[r2SCAN] KCu2F5 [No. 15]: nearest neighbours (Cu–F) = 1.86 Å, nearest neighbours (K–F) = 2.73 Å
[r2SCAN+rVV10 shifted to the HSE06 gap] C4H14N2O7S2Zn [No. 2]: refractive index at 589 nm (nearly perpendicular to the ac plane) = 1.65, refractive index at 589 nm (at 12° from a) = 1.66, refractive index at 589 nm (at 10° from c) = 1.68
[r2SCAN+rVV10] BaZnSnS4 [No. 43]: gap slope with pressure = 23.0 meV/GPa, calculated gap slope with log volume = -0.87 eV, calculated least direct gap slope with log volume = -0.87 eV, hydrostatic bulk modulus = 37.9 GPa
[r2SCAN+rVV10] C28H46Pb [No. 2]: volume = 8.4 Å³ per atom